Calculations on Sn2S2SeTe (P3m1) (under uniaxial strain of -1.5% in the [0001] direction, other dimensions fixed) with DFT (LDA) yield a mean density of states in a window of roughly ±0.4 eV centred on EF of 0.272 states/eV per atom.